[LDA] InGaSe3 [P63/mmc]: calculated VBM–CBM gap = 0.0 eV